First-principles data

Q: What does SCAN give for ordered In1.5Ga0.5O3 (R3, No. 146) (remark: doubtful: it includes the strain energy of another functional's geometry)?
A: The In2O3–Ga2O3 mixing energy (R-3c endmembers as reference) is 21.61 meV per atom.